Calculated properties

Compound & Symmetry & Functional & Volume [Å³ per atom] \\
\hline
monoclinic PdNb$_{2}$S$_{6}$ & C2/m & vdW-DF3-opt2 & 19.1 \\